DFT results

| crystal | symmetry | case | functional | remark | result |
|---|---|---|---|---|---|
| AgCuHgGeSe₄ | No. 82 | Ag(Ge)⁰, 32-atom supercell | SG4 | - | calculated gap between filled and empty levels 0.000 eV |
| Ag₄SnSb | No. 123 | (110) facet, film thickness 7.8 Å | DFT (r2SCAN) | - | density of states within about 0.2 eV of the Fermi level 0.410 states/eV per atom |
| K₄MgCdSn₂ | No. 187 | - | hybrid DFT (HSE06) | - | calculated band gap 0.00 eV |
| CrRh₃ | No. 221 | (111) facet, film thickness 4.3 Å | LDA (VWN) | doubtful | net magnetic moment 0.39 μB per atom |
| Ga₃AlAsSb₃ | No. 1 | V(Ga)⁰ (site 1 of 3), 32-atom supercell | BEEF-vdW | - | calculated gap between filled and empty levels 0.000 eV |
| Mg₂Cd₄HgSe₇ | No. 160 | - | DFT (r2SCAN) | - | lattice constant a 4.307 Å; lattice constant c 73.78 Å |
| Mg4Rh2SnGe | P-6m2 | - | PET-OMat-S (machine-learned potential) | - | elastic constant C44 38.97 GPa; Poisson's ratio (Hill average) 0.296; longitudinal speed of sound in a polycrystal 5.033 km/s; transverse speed of sound in a polycrystal 2.707 km/s; elastic Debye temperature 339.5 K |
| Y₂VIr₃ | No. 166 | - | DFT (PBEsol) | - | volume 17.4 Å³ per atom |
| RbMgBi | No. 129 | Sb(Bi), substitution level 1/8 | AM05 | - | substitution energy -0.28 eV |
| Ti₂Ru₅Al₃ | No. 10 | - | PET-OMat-S (machine-learned potential) | - | shear modulus (Hill average) 95.16 GPa; Young's modulus (Hill average) 246.3 GPa; Poisson's ratio (Hill average) 0.294; longitudinal speed of sound in a polycrystal 6.351 km/s; transverse speed of sound in a polycrystal 3.431 km/s; elastic Debye temperature 472.9 K |
| In₄AlP₄As | No. 44 | - | hybrid DFT (HSE06) | - | calculated widest gap near the Fermi level 1.526 eV; calculated gap between filled and empty levels 1.526 eV |
| CuRh₂Sn₂ | No. 51 | Snᵢ⁰, 30-atom supercell | HISS | - | density of states within about 0.4 eV of the Fermi level 0.284 states/eV per atom |
| Pt₄NiCu₅ | - | (100) surface slab, about 13 Å thick, orientation given in the ordered crystal's axes, with cobalt in place of the outermost copper | hybrid DFT (HSE06) | - | calculated band gap 0.00 eV |
| HfFeRhAl | No. 216 | (110) facet, film thickness 4.3 Å | DFT (PBEsol) | - | work function 4.22 eV |
| Ba₄SbI₅ | No. 12 | (100) facet, film thickness 10.1 Å | HSE12 | - | calculated smallest direct gap 2.343 eV |
| Sc₂PAs | No. 166 | (112̄0) facet, film thickness 3.8 Å | hybrid DFT (HSE06) | - | calculated smallest direct gap 1.800 eV |